DFT results

formula & system & theory & remark & result \\
\hline
bare Ru(0001) & band of the antisymmetric stretch of H bonded to B and Ru (the higher in wavenumber of 2 such; one mode per cell) at the reacting site after the step BH3 → BH2* + H*, 1.0 nm² cell & rev-vdW-DF2 & such values missed their lab check in r2SCAN+rVV10; the product may have lower forms & harmonic vibrational frequency 1116 cm⁻¹ \\
Q³ α-cristobalite SiO₂(101) surface (4.9 SiOH nm⁻²) & band of the symmetric Si-C stretch of CH3 bonded to Si (one mode per cell) at the reacting site after the step O-H* + SiMe3(NEt2) → O-SiMe2(NEt2)* + CH4, cell area 1.6 nm² & PBEsol & such values missed their lab check in r2SCAN+rVV10; the product may have lower forms; less sure, as it couples to atoms that were held & harmonic vibrational frequency 591 cm⁻¹ \\
β-Si₃N₄(0001) surface terminated with 6.0 NH₂ and 6.0 NH per nm² & band of the wag of NH2 bonded to Mo (one mode per cell) at the reacting site after the step N-MoCl4* + NH3 → N-MoCl3(NH2)* + HCl (earlier: MoCl5 binds at N-H and loses Cl as HCl; one surface proton had also moved), cell area 1.5 nm² & rev-vdW-DF2 & such values missed their lab check in r2SCAN+rVV10; the product may have lower forms; less sure, as it couples to atoms that were held & harmonic vibrational frequency 495 cm⁻¹ \\
hydroxylated monoclinic HfO2(-111), with 2.3 terminal OH and 2.3 bridging OH per nm² & band of the umbrella of CH3 bonded to S (one mode per cell) at the reacting site after the step OH* + MeSO3H → O3SMe* + H2O, 1.3 nm² cell & r2SCAN+rVV10 & such values missed their lab check in r2SCAN+rVV10; the product may have lower forms & harmonic vibrational frequency 1340 cm⁻¹ \\
Si(111) surface with all other sites capped by H & gain peak (mostly the Si-H stretch of SiH bonded to three Si) in the infrared difference spectrum (after less before, reacting groups only, field normal to the surface, 20 cm-1 line width) of the step SiH2Cl2(g) → SiH2Cl* + Cl* (at two neighbouring top atoms (bare Si and bare Si)), cell area 1.2 nm² & r2SCAN+rVV10 & the product may have lower forms & harmonic vibrational frequency 2178 cm⁻¹ \\
baddeleyite (zirconium dioxide) & magnesium substituting for zirconium adjacent to nitrogen substituting for oxygen (Mg_Zr–N_O), charge 0, at a 3-fold site of O, C1 symmetry, local vibrational mode: the only one, mainly a stretch of O-N & HSE06 at r2SCAN's lattice & its lab check passed, but had no case like this & harmonic frequency 1125 cm⁻¹ \\
bare molybdenum (110) substrate & band of the umbrella of CH3 bonded to C (mixed with the antisymmetric deformation of CH3 bonded to C; the lower in wavenumber of 2 such; one mode per cell) at the reacting site before the step Et* + H* → C2H6 (earlier: C2H6 dissociates at a bond to H), cell area 1.1 nm² & rev-vdW-DF2 & such values missed their lab check in r2SCAN+rVV10 & harmonic vibrational frequency 1380 cm⁻¹ \\